Calculations on a metal with a share of the trapped electrons at an O vacancy holding one H (charge -1; with two electrons trapped on metals) in amorphous 10:1:1 indium-gallium-zinc oxide with HSE06 on r2SCAN geometries (remark: such values missed their lab check, which had only other elements; a learned potential made the glass; most sites may ionize in a larger cell; some sites aren't minima in HSE06; some sites include a lasting rearrangement of the glass; most sites are probably less stable than at charge +1) yield a ¹¹⁵In NMR quadrupolar coupling magnitude abs(C_Q), averaged over 33 In sites of 249 MHz, a ¹¹⁵In nuclear quadrupole coupling constant C_Q (absolute value, minimum over 33 indium sites) of 102 MHz, a magnitude of the ¹¹⁵In NQCC C_Q, highest of 33 In-occupied sites of 503 MHz, a site-to-site variation in the absolute ¹¹⁵In quadrupole coupling constant C_Q (1σ, 33 indium sites) of 91 MHz, a mean absolute ¹¹⁵In NQCC (C_Q) for the 6 sites with 3 O in the first coordination shell of 240 MHz and a ¹¹⁵In NQCC magnitude abs(C_Q), averaged over the 4 sites where it is bonded to 3 O and 1 H of 198 MHz. With HSE06 on r2SCAN geometries, we obtain for a metal with a share of the trapped electrons at an O vacancy holding one H (charge -1; with two electrons trapped on metals) in amorphous 3:2:1 indium-gallium-zinc oxide (remark: such values missed their lab check, which had only other elements; a learned potential made the glass; most sites may ionize in a larger cell; some sites include a lasting rearrangement of the glass; most sites are probably less stable than at charge +1) a ¹¹⁵In NQCC magnitude abs(C_Q), averaged over the 3 sites where it is bonded to 4 O and 1 H of 305 MHz and a mean absolute ¹¹⁵In NQCC (C_Q) for the 10 sites with 5 O in the first coordination shell of 183 MHz.